According to DFT (LDA), V3In [Pm-3n] (at the lattice parameters of Ta3In) has a N(E) within ~0.2 eV of EF of 1.978 states/eV per atom, a degree of spin polarisation around EF of -21.89 % and a largest on-site spin moment of 0.354 Bohr magnetons.
According to r2SCAN+D3(BJ), Cs2RbWBr6 [Fm-3m] has a N(E) within ~0.2 eV of EF of 1.383 states/eV per atom.
According to DFT (r2SCAN), ZrAgGa2 [P4/mmm] (at 4.5 GPa) has a N(E) within ~0.2 eV of EF of 0.322 states/eV per atom and an average vF of 6.891 10⁵ m/s.
At the BEEF-vdW level, TaW2Ti2 [I4/mmm] shows a N(E) within ~0.2 eV of EF of 1.391 states/eV per atom.
According to DFT (PBEsol), Mo3Ag2Cu3 [Amm2] has a N(E) within ~0.2 eV of EF of 0.564 states/eV per atom, a G_VRH of 30.90 GPa, a polycrystalline Young's modulus (Hill) of 87.16 GPa, a νH of 0.411, an aggregate compressional wave velocity VP of 4.528 km/s and an aggregate shear-wave velocity VS of 1.763 km/s.
At the DFT (r2SCAN) level, ZrNb [Fd-3m] shows a N(E) within ~0.2 eV of EF of 1.609 states/eV per atom and an average vF of 4.274 10⁵ m/s.
According to GFN1-xTB (tight binding), Si5C [I-4m2] (+2.25% biaxial strain in the (001) plane) has a N(E) within ~0.2 eV of EF of 0.046 states/eV per atom, a strain energy of 9.456 meV per atom and a mean in-plane stress σ∥ (positive = tensile) of 3.778 GPa.
At the DFT (LDA) level, Sr2CaAl3 [P4/mmm] (at the lattice parameters of Sr2CaMg3) shows a N(E) within ~0.2 eV of EF of 0.694 states/eV per atom.
At the SG4 level, VCr2 [Fd-3m] shows a N(E) within ~0.2 eV of EF of 1.354 states/eV per atom.
According to BEEF-vdW, Ba2Ni3Ga [Pmm2] has a N(E) within ~0.2 eV of EF of 0.885 states/eV per atom.
According to hybrid DFT (HSE06), CeNiAs [P63/mmc] has a N(E) within ~0.2 eV of EF of 0.137 states/eV per atom, a degree of spin polarisation around EF of 41.87 % and a largest on-site spin moment of 1.004 Bohr magnetons.
At the DFT (PBEsol) level, MgTi2C [P63/mmc] shows a N(E) within ~0.2 eV of EF of 0.763 states/eV per atom, a G_VRH of 33.89 GPa, a polycrystalline Young's modulus (Hill) of 91.48 GPa, an elastic stiffness coefficient c11 of 233.1 GPa, an elastic stiffness coefficient c12 of 76.34 GPa and an elastic stiffness coefficient c13 of 31.25 GPa.
According to vdW-DF3-opt1, K2AuBr2Cl2 [Cmmm] (-1.5% biaxial strain in the (001) plane, other dimensions held) has a N(E) within ~0.2 eV of EF of 0.388 states/eV per atom, a strain energy of 2.087 meV per atom and a mean in-plane stress σ∥ (positive = tensile) of -0.762 GPa.
According to DFT (LDA), VTiCN [P4/nmm] has a N(E) within ~0.2 eV of EF of 0.516 states/eV per atom.
At the r2SCAN+rVV10 level, Ta2GaSi [R3m] shows a N(E) within ~0.2 eV of EF of 0.620 states/eV per atom and an average vF of 3.807 10⁵ m/s.
At the WC+SOC level, Ti2Rh [I4/mmm] (-2% uniaxial strain along [001]) shows a N(E) within ~0.2 eV of EF of 0.523 states/eV per atom and an average vF of 3.788 10⁵ m/s.
According to DFT (PBEsol), AuPd2Sn [I-4m2] has a N(E) within ~0.2 eV of EF of 0.402 states/eV per atom, an average vF of 7.385 10⁵ m/s, a free-carrier plasma energy averaged over all directions of 6.084 eV, a ħω_p,ab of 5.675 eV, an unscreened plasma frequency along c of 6.828 eV and a direction-averaged resistivity scaling figure of merit (ρ0λ) of 10.83 10⁻¹⁶ Ω m².
According to HISS+SOC, Y3AsTe2 [P-3m1] has a N(E) within ~0.2 eV of EF of 0.384 states/eV per atom.
According to DFT (PBEsol), TiZnAl [P-6m2] has a N(E) within ~0.2 eV of EF of 0.454 states/eV per atom, an average vF of 3.515 10⁵ m/s, a G_VRH of 87.71 GPa, a polycrystalline Young's modulus (Hill) of 211.2 GPa, an elastic stiffness coefficient c11 of 235.5 GPa and an elastic stiffness coefficient c12 of 74.01 GPa.
At the PBEsol+SOC level, Ir3Co [Pm-3m] shows a N(E) within ~0.2 eV of EF of 1.372 states/eV per atom.
According to DFT (LDA), HfZr3C [Pm-3m] (on the lattice of HfZr3O) has a N(E) within ~0.2 eV of EF of 1.073 states/eV per atom.
At the DFT (PBEsol) level, TaZrC [P3m1] shows a N(E) within ~0.2 eV of EF of 0.978 states/eV per atom, an average vF of 2.834 10⁵ m/s, a free-carrier plasma energy averaged over all directions of 4.338 eV, a ħω_p,ab of 4.444 eV, an unscreened plasma frequency along c of 4.117 eV and a direction-averaged resistivity scaling figure of merit (ρ0λ) of 8.748 10⁻¹⁶ Ω m².
At the rSCAN level, Cu2Al3 [P-3m1] shows a N(E) within ~0.2 eV of EF of 0.212 states/eV per atom.
According to HSEsol, MgNb2B6 [P6/mmm] has a N(E) within ~0.2 eV of EF of 0.133 states/eV per atom, a G_VRH of 257.6 GPa, a polycrystalline Young's modulus (Hill) of 585.1 GPa, an elastic stiffness coefficient c11 of 653.5 GPa, an elastic stiffness coefficient c12 of 78.29 GPa and an elastic stiffness coefficient c13 of 113.4 GPa.